Simulation summary

Ru substituted at the Ta position in non-crystalline Ta₄₀W₃₅Si₂₅, unweighted average over sites | RPBE on r2SCAN geometries (remark: not checked against measurements; a learned potential made the glass; only 2 sites gave a value; sites were chosen for an easy hop of the host's atom) | energy gained on bringing a Ta vacancy from far away to a neighbouring site: -0.12 eV | energy barrier for hopping into an adjacent Ta vacancy: 1.03 eV | Q − Q_self for the vacancy hop, with Ta as the self-diffusing atom (barrier difference less binding): 0.32 eV
Pt on Ta's site in amorphous Ta50Si20N30, mean over sites | PBEsol on r2SCAN geometries (remark: not checked against measurements; a learned potential made the glass; some hops differ from the host atom's; sites were chosen for an easy hop of the host's atom) | energy gained on bringing a Ta vacancy from far away to a neighbouring site: 0.11 eV | Q − Q_self for the vacancy hop, with Ta as the self-diffusing atom (barrier difference less binding): -1.08 eV
Ti on Ta's site in amorphous Ru37Ta37N26, mean over sites | RPBE on r2SCAN geometries (remark: not checked against measurements; a learned potential made the glass; only 2 sites gave a value; sites were chosen for an easy hop of the host's atom) | energy gained on bringing a Ta vacancy from far away to a neighbouring site: -0.07 eV | energy barrier for hopping into an adjacent Ta vacancy: 0.97 eV | Q − Q_self for the vacancy hop, with Ta as the self-diffusing atom (barrier difference less binding): -0.45 eV
B on Ta's site in amorphous Ta36Si14N50, mean over sites | r²SCAN (remark: not checked against measurements; a learned potential made the glass; some hops differ from the host atom's; only 1 site gave a value; sites were chosen for an easy hop of the host's atom) | energy gained on bringing a Ta vacancy from far away to a neighbouring site: -0.02 eV | Q − Q_self for the vacancy hop, with Ta as the self-diffusing atom (barrier difference less binding): -0.28 eV